[MACE-MPA-0 (machine-learned potential)] CaMgAl (space group P-62m), (10-10) surface, 6.8 Å film: γ_surf = 0.8 J m⁻²
[r²SCAN] Ti₂Sn (space group Cmcm), gallium substituting for tin (GaSn), 1 in 12: DOS within ~0.4 eV of EF = 1.016 states/eV per atom
[r²SCAN] Ba₂TaS₂Se₂(100) surface (space group I4/mmm), 4.8 Å film: DOS within ~0.2 eV of EF = 0.651 states/eV per atom
[HSE06] Ta₃V₄Sn (space group P4/mmm): DOS within ~0.4 eV of EF = 0.809 states/eV per atom
[r²SCAN] RhPt, (10-11) surface slab, about 9 Å thick ({533} on the underlying cubic axes), with Co for the outermost Pt (remark: doubtful): workfunction = 4.8 eV
[OFR2] BaPtBiO₆ (space group P312), neutral oxygen vacancy (VO), 27-atom cell, from the pure elements (remark: doubtful: it includes the strain energy of another functional's geometry): formation energy E_f = 1.2 eV
[PET-MAD-S 1.6+D3(BJ) (machine-learned potential)] Cu2HgGeS2Se2 (space group Fmm2): K0 = 66 GPa
[r²SCAN] Mg₂La₃In₄(010) surface (space group C2/m), 5.0 Å film: DOS within ~0.2 eV of EF = 0.961 states/eV per atom